Computed values

Task: estimate the transition-state theory on HSE06-D3(BJ)//r2SCAN+rVV10 result for the reaction O-H* + HfCl4 → O-HfCl3* + HCl at a full inhibitor layer of butanoic acid (bound by nPrCOOH + OH* → C4H7O2* + H2O; 5.0 per nm²) on amorphous HfO2 with 6.7 OH per nm² (1.19 nm² cell, gas at 10 Pa) (remark: not checked against measurements; a lower path may exist; from a constrained structure, not a true saddle; one patch of a glass that a learned potential made; with estimated vibrations).
Answer: log10(k/s⁻¹) from the adsorbed state at 250 °C -19.3

Q: What does transition-state theory on rev-vdW-DF2//r2SCAN+rVV10 give for the reaction [C4H9S]* + Ru(tmm)(CO)3 → [C4H9S]Ru(tmm)(CO)2* + CO (Ru(tmm)(CO)3 = tricarbonyl(trimethylenemethane)ruthenium) at a full inhibitor layer of butanethiol (bound by BuSH → C4H9S* + ½ H2; 6.1 per nm²) on bare W(110) (1.48 nm² cell, gas at 10 Pa) (remark: not checked against measurements; from a constrained structure, not a true saddle; with estimated vibrations)?
A: The log10(k/s⁻¹) from the adsorbed state at 250 °C is -71.8.

Q: What does transition-state theory on rev-vdW-DF2//r2SCAN+rVV10 give for the reaction O-H* + CoCp(CO)2 → O-Co(CO)2* + CpH (CoCp(CO)2 = dicarbonyl(cyclopentadienyl)cobalt) at a full inhibitor layer of bis(dimethylamino)dimethylsilane (bound by SiMe2(NMe2)2 + H* → SiC4H12N* + C2H7N; 2.1 per nm²), less one molecule per cell, on amorphous SiO2 film surface with an areal OH density of 4.1/nm² (1.45 nm² slab cell, gas phase at 10 Pa) (remark: not checked against measurements; one patch of a glass that a learned potential made; the reference layer relaxed to a lower form; the slab has a lower form; with estimated vibrations)?
A: The log10(k/s⁻¹) from the adsorbed state at 250 °C is -6.4.

Q: What does transition-state theory on optB88-vdW//r2SCAN+rVV10 give for the reaction [C6H17N2Si]* + HfCp2Me2 → Me* + [C6H17N2Si]Hf(C5H5)2Me* (HfCp2Me2 = bis(cyclopentadienyl)dimethylhafnium) at a full inhibitor layer of bis(dimethylamino)dimethylsilane (bound by SiMe2(NMe2)2 → SiC6H17N2* + ½ H2; 1.9 per nm²), less one molecule per cell, on bare Ru(0001) slab (1.57 nm² slab cell, gas phase at 10 Pa) (remark: not checked against measurements; from a constrained structure, not a true saddle; with estimated vibrations)?
A: The log10(k/s⁻¹) from the adsorbed state at 250 °C is -4.1.